First-principles data

Formula  Symmetry  Method  Result
La3Au2Ge2  C2/m, No. 12  r²SCAN  average atomic basin volume of lanthanum from Bader analysis 23.9 Å3; average atomic basin volume of gold from Bader analysis 26.9 Å3; average atomic basin volume of germanium from Bader analysis 29.7 Å3
ScPd2Zn9  R-3m  r²SCAN  average atomic basin volume of scandium from Bader analysis 12.3 Å3; average atomic basin volume of palladium from Bader analysis 19.1 Å3; average atomic basin volume of zinc from Bader analysis 13.9 Å3
Li3Pu3TaS8  R-3m, No. 166  r²SCAN  average atomic basin volume of lithium from Bader analysis 3.9 Å3; average atomic basin volume of plutonium from Bader analysis 20.5 Å3; average atomic basin volume of tantalum from Bader analysis 12.7 Å3; average atomic basin volume of sulfur from Bader analysis 30.0 Å3
MgHf2Ag  P4mm  r²SCAN  average atomic basin volume of magnesium from Bader analysis 7.5 Å3; average atomic basin volume of hafnium from Bader analysis 23.1 Å3; average atomic basin volume of silver from Bader analysis 27.3 Å3
Sc2Pt9Ge  P4/mmm  r²SCAN  average atomic basin volume of scandium from Bader analysis 9.0 Å3; average atomic basin volume of platinum from Bader analysis 17.4 Å3; average atomic basin volume of germanium from Bader analysis 12.1 Å3
LaGdO2I2  P4mm, No. 99  r2SCAN+rVV10  average atomic basin volume of lanthanum from Bader analysis 19.6 Å3; average atomic basin volume of gadolinium from Bader analysis 16.3 Å3; average atomic basin volume of oxygen from Bader analysis 13.0 Å3; average atomic basin volume of iodine from Bader analysis 44.6 Å3
C24H31BN9Tl  R3m, No. 160  r2SCAN+rVV10  average atomic basin volume of thallium from Bader analysis 32.6 Å3; average atomic basin volume of boron from Bader analysis 1.8 Å3; average atomic basin volume of carbon from Bader analysis 8.9 Å3; average atomic basin volume of nitrogen from Bader analysis 17.0 Å3; average atomic basin volume of hydrogen from Bader analysis 7.1 Å3
Mn5AuCl12  C2/m, No. 12  r2SCAN+U+rVV10  average atomic basin volume of gold from Bader analysis 19.3 Å3; average atomic basin volume of manganese from Bader analysis 11.2 Å3; average atomic basin volume of chlorine from Bader analysis 28.2 Å3